First-principles data

| compound | symmetry | functional | result |
|---|---|---|---|
| tetragonal VNi | P4/mmm, tetragonal | r2SCAN meta-GGA | shear modulus 91.9 GPa; Young's modulus 243 GPa; Poisson ratio 0.32; density 7.86 g/cm³; hydrostatic bulk modulus 225 GPa; universal anisotropy index 3.3 |
| tetragonal NaTlCd2O4 | I4/mmm, tetragonal | r2SCAN shifted to the HSE06 gap | refractive index at 589 nm (across c) 2.61; refractive index at 589 nm (along c) 2.51 |
| hexagonal Sr2Pd7In12 | P-6, hexagonal | r2SCAN meta-GGA | nearest neighbours (Pd–In) 2.70 Å; nearest neighbours (Sr–In) 3.42 Å; nearest neighbours (Sr–Pd) 3.44 Å |
| cubic Hf3Al3N | Fd-3m, cubic | r2SCAN meta-GGA | formation energy -0.87 eV/atom |
| Ca6Ir2Ag | Immm | r2SCAN meta-GGA | states at the Fermi level 0.52 per eV per atom |
| monoclinic Pd8Pt2Zn | C2/m, monoclinic | r2SCAN meta-GGA | mean Bader basin volume (Pd) 14.8 Å³; mean Bader basin volume (Pt) 16.6 Å³; mean Bader basin volume (Zn) 11.0 Å³ |
| Cs5AsS4Cl2 | Amm2 | r2SCAN+rVV10 | distance to the next valence band 0.00 eV |
| rhombohedral CaLa2Rh | R-3m, rhombohedral | r2SCAN meta-GGA | colour CIELAB (L*) 73; colour CIELAB (a*) 1; colour CIELAB (b*) 3; colour CIELAB (C*) 3 |
| tetragonal Na2BaVSe4 | I-42m, tetragonal | r2SCAN+rVV10 | volume 27.9 Å³/atom |
| cubic Na14Ba14CaN6 | Fm-3m, cubic | r2SCAN meta-GGA | electrons per atom (filled shells, Ba 5p) 6.0; band centre from the Fermi level (filled shells, Ba 5p) -14.16 eV; electrons per atom (filled shells, N 2p) 4.7; band centre from the Fermi level (filled shells, N 2p) -2.07 eV |
| orthorhombic Sc4Co3Ir | Pmmm, orthorhombic | r2SCAN meta-GGA | mean Bader charge (Sc) 1.48 e; mean Bader charge (Co) -1.30 e; mean Bader charge (Ir) -2.03 e |
| hexagonal Hf3Zr3CuSb2 | P-62m, hexagonal | r2SCAN meta-GGA | reflectance (450 nm) 45 %; reflectance (550 nm) 52 %; reflectance (633 nm) 50 %; reflectance (650 nm) 50 % |